formula; space group; case; theory; remark; result
Ge₂Si; #119; (110) plane strained biaxially by +2%, remaining dimensions unchanged; Tersoff (force field); -; "E_strain 10.05 meV per atom; mean in-plane normal stress in the tension-positive convention 3.554 GPa"
Zr₂GeSiO₈; #35; -; PBE; -; effective mass of electrons 0.83 m₀
EuH₂; #225; -; PBEsol; -; lowest zone-centre optic mode frequency (negative when imaginary) 780.6 cm-1
NiAgCu₂; #99; -; EAM (force field); -; "Hill-averaged shear modulus GH 29.13 GPa; polycrystalline Young's modulus (Hill) 80.47 GPa; stiffness matrix element C11 150.1 GPa; stiffness matrix element C12 71.75 GPa; stiffness matrix element C13 111.9 GPa; stiffness matrix element C33 143.0 GPa"
YAu2P2; I4/mmm; -; SevenNet-l3i5 (machine-learned potential); without LO-TO splitting; highest phonon wavenumber at q = 0 (without LO–TO splitting) 341 cm-1
FePt₂Pd; #123; in the FePt₂Ni lattice; r2SCAN; -; "near-Fermi-level density of states (DOS, window half-width ≈ 0.2 eV) 0.687 states/eV per atom; average vF 4.220 10⁵ m/s; electron spin polarization in an energy window around EF -28.82 %; largest on-site spin moment 3.468 μ_B"
Zn2SnSiO6; R3; +2% biaxial strain in the (0001) plane; PBE; -; calculated band gap Eg 1.81 eV
GdFe₄As₂; #136; -; PBE+U; -; "unit-cell parameter a 7.319 Å; cell length c 3.837 Å"
PbSi5N8; R-3m; -; MACE-MPA-0 (machine-learned potential); -; bulk modulus B0 222 GPa
PdNi₃GeSi₃; #6; (100) in-plane biaxial strain of -1.5%; PBEsol; -; "unit-cell parameter a 5.383 Å; b 3.320 Å; cell length c 5.672 Å; density ρ 7.197 g/cm^3; mean NN distance 2.309 Å; minimum first-shell distance around Ge 2.289 Å"
Na₂SnMoO₆; #148; -; PET-MAD-S 1.6+D3(BJ) (machine-learned potential); -; volume 11.5 Å^3/atom
AgNi₂Al; #216; at a pressure of 3 GPa; PBEsol; -; "near-Fermi-level density of states (DOS, window half-width ≈ 0.2 eV) 0.558 states/eV per atom; average vF 5.745 10⁵ m/s"